RPBE ΔSCF on r²SCAN+rVV10 geometries run on Ir(111) with one fcc-bound O atom per four top-layer Ir atoms (2×2 periodicity), C atom (in CO; bonded to O, and to 3 Ir of the surface) of reacted Mo(CO)6 (split into C5MoO5 (on Ir and O) and CO (on Ir)), coverage = 0.98/nm2 (remark: its lab check passed, but had no case like this; other products may be lower) finished: C 1s BE (vs. EF, one-point calibration to experiment) = 285.44 eV
rev-vdW-DF2 run on RuSi(110) (CsCl prototype, Ru/Si termination) with Ge on one Si site 2.1 Å deep (remark: this method missed its lab check on pure metals) finished: formation energy of substitutional Ge on the Si site (referenced to the elemental solids) = 0.99 eV, segregation energy relative to the equivalent site 4.2 Å below the surface (negative if this site is favored) = 0.08 eV
PBEsol (partly with r²SCAN force constants) + T-matrix run on BN (space group F-43m), Al on B's site, neutral (remark: not checked against measurements) finished: resonant frequency of phonon–defect scattering = 10 THz
PBEsol run on Si (001) (2×1 phase, H-capped elsewhere), band of the bend of GeH bonded to Ge and two Si (the lower in wavenumber of 2 such; one mode per cell) at the reacting site after the step H2O(g) → OH* + H* (at the two atoms of one dimer (bare Ge and bare Ge)), 2.4 nm² supercell (remark: not checked against measurements; the product may have lower forms; rough, from few k-points) finished: integrated IR absorption intensity per cell, summed over both in-plane polarisations = 220 km/mol
transition-state theory on r²SCAN+rVV10 run on clean (110) face of GaAs, reaction P (adatom) + As (top layer) → P (top layer) + As (adatom) (an adatom's exchange into the top layer), surface cell area 1.35 nm² (remark: not checked against measurements; a lower path may exist) finished: log₁₀ of the first-order rate constant for barrier crossing at 400 °C, in s⁻¹ = 7.6, log₁₀ of the first-order rate constant for barrier crossing at 550 °C, in s⁻¹ = 8.5, log₁₀ of the first-order rate constant for barrier crossing at 700 °C, in s⁻¹ = 9.1
r²SCAN+rVV10 run on stepped 4H-SiC(000-1) surface with bilayer steps, H-terminated except at the reaction site, reaction PH3(g) → PH2* + H* (dissociative adsorption) at two neighbouring atoms of a step's edge (bare Si and bare Si), surface cell area 2.62 nm² finished: ZPE(TS) − ZPE(adsorbed state) = -0.05 eV
HSE06 on r²SCAN geometries run on amorphous gallium-zinc oxide (5:1 Ga:Zn), Zn atom (bonded to 3 O; to 4 O without the defect; 3.23 Å from the defect) at an O vacancy holding two H (charge +2; as one H on metal and a hydroxyl; the missing O was bonded to 2 Ga and 2 Zn; nearest metals Ga at 1.8 Å, Zn at 2.2 Å, Ga at 2.3 Å, Zn at 2.5 Å and Ga at 3.2 Å) (remark: such values missed their lab check; a learned potential made the glass) finished: ⁶⁷Zn quadrupole coupling C_Q (eQV_zz/h) = 46.1 MHz
optB88-vdW//rev-vdW-DF2 run on surface decomposition of N(CH₃)₂* to CH₃NCH₂* + H* on the Si termination of NbSi₂(10-12) (remark: not checked against measurements) finished: ΔE_rxn (species adsorbed separately) = 0.28 eV